Calculated properties

Formula & Symmetry & Functional & ρ [g/cm^3] & Average nearest-neighbor distance ⟨d$_{NN}$⟩ [Å] & Unit-cell parameter a [Å] & Cell parameter along the c axis [Å] & Average Hf-site bond length (8 nearest neighbors) [Å] \\
\hline
TiTa4Hf5 & P4/mmm & r²SCAN & 13.84 & 2.943 & 3.562 & 15.74 & 2.971 \\